{"formula": "cubic C", "sg": "Fd-3m, no. 227", "case": "O_C-V_C associate, net spin 1 μB at charge +1 and 2 μB at charge 0", "xc": "HISS", "remark": "may be a broken-symmetry spin state; this method missed its lab check", "transition level above valence band (+1/0) [eV]": 2.17, "transition level below conduction band (+1/0) [eV]": 3.85}